Computed values

Q: What does PBEsol give for In_Sc⁰ in rhombohedral ScInO3 (R32) (supercell of 40 atoms)?
A: The mean radial displacement of the defect's first coordination shell (positive outward) is 0.050 Å and the maximum host-atom displacement is 0.069 Å.

Task: estimate the PBEsol result for Va_N⁰ (next to 2 Sc and 4 Y) in monoclinic InSc2Y2N5 (C2/m) (supercell of 30 atoms).
Answer: mean radial displacement of the defect's first coordination shell (positive outward) 0.076 Å and maximum host-atom displacement 0.127 Å

Q: What does r2SCAN give for Va_O⁰ (5-fold site) in orthorhombic potassium niobium oxide (Amm2) (supercell of 30 atoms)?
A: The mean radial displacement of the defect's first coordination shell (positive outward) is 0.052 Å and the maximum host-atom displacement is 0.150 Å.

Q: What does PBE give for Hg_Cd⁰ (site 2 of 2) in trigonal HgCd2S3 (P3m1) (biaxially strained by -1% in the (0001) plane ({111} in cubic notation), cell of 24 atoms)?
A: The mean radial displacement of the defect's first coordination shell (positive outward) is 0.022 Å and the maximum host-atom displacement is 0.023 Å.

Q: What does r2SCAN give for Va_Al⁰ (site 1 of 2) in rhombohedral InAl2ScO6 (R3) (supercell of 40 atoms)?
A: The mean radial displacement of the defect's first coordination shell (positive outward) is 0.181 Å and the maximum host-atom displacement is 0.359 Å.

Q: What does rev-vdW-DF2 give for W_Mo⁰ in trigonal MoWS3Se (P3m1) (supercell of 24 atoms)?
A: The mean radial displacement of the defect's first coordination shell (positive outward) is 0.002 Å and the maximum host-atom displacement is 0.005 Å.

Q: What does PBEsol give for Va_Ta⁰ (site 2 of 3) in triclinic TaHfCN (P1) (supercell of 24 atoms)?
A: The mean radial displacement of the defect's first coordination shell (positive outward) is 0.073 Å and the maximum host-atom displacement is 0.121 Å.

Task: estimate the PBE result for a neutral Te vacancy in wurtzite ZnTe (P63mc) (36-atom cell).
Answer: mean radial displacement of the defect's first coordination shell (positive outward) -0.081 Å and maximum host-atom displacement 1.339 Å

Q: What does r2SCAN give for Va_Zr⁰ in monoclinic Zr2Hf3N5 (C2/m) (supercell of 30 atoms)?
A: The mean radial displacement of the defect's first coordination shell (positive outward) is 0.057 Å and the maximum host-atom displacement is 0.081 Å.

Q: What does PBEsol give for a neutral Mg-on-Zn antisite in Mg2ZnO3 (Pmmm) (48-atom cell)?
A: The mean radial displacement of the defect's first coordination shell (positive outward) is -0.025 Å and the maximum host-atom displacement is 0.027 Å.

Q: What does PBE give for C_Si⁰ (site 5 of 6) in monoclinic MoSi3C4 (Cm) (supercell of 32 atoms)?
A: The mean radial displacement of the defect's first coordination shell (positive outward) is -0.196 Å and the maximum host-atom displacement is 0.276 Å.

Q: What does PBEsol give for Va_Te⁰ in tetragonal LiKTe (P4/nmm) (24-atom supercell at +1.5% (001) epitaxial strain)?
A: The mean radial displacement of the defect's first coordination shell (positive outward) is -0.033 Å and the maximum host-atom displacement is 0.057 Å.

Task: estimate the PBE result for Va_Re⁰ in tetragonal Re2Na2AsP (P4mm) (24-atom supercell at +3% (001) epitaxial strain).
Answer: mean radial displacement of the defect's first coordination shell (positive outward) -0.006 Å and maximum host-atom displacement 0.191 Å

Q: What does PBEsol give for Va_Mg⁰ (site 1 of 2) in monoclinic Mg2GeSiN4 (P21) (supercell of 32 atoms)?
A: The mean radial displacement of the defect's first coordination shell (positive outward) is 0.175 Å and the maximum host-atom displacement is 0.265 Å.

Q: What does PBE give for a neutral Cd vacancy in MgCd2STe2 (I-4m2) (30-atom cell)?
A: The mean radial displacement of the defect's first coordination shell (positive outward) is -0.327 Å and the maximum host-atom displacement is 0.832 Å.

Task: estimate the PBEsol result for Va_P⁰ (site 3 of 6) in triclinic Al5GaP6 (P1) (supercell of 48 atoms).
Answer: mean radial displacement of the defect's first coordination shell (positive outward) -0.233 Å and maximum host-atom displacement 0.346 Å